| crystal | symmetry | system | method | average nearest-neighbor distance [Å] | distance from cadmium to the closest atom in its first coordination shell [Å] | d_max from Cd to its first coordination shell [Å] |
|---|---|---|---|---|---|---|
| ordered Zn0.2Cd0.8S0.2Se0.8 | Imm2 | +1.5% shear strain between [100] and [010] | HSE06 | 2.578 | 2.563 | 2.647 |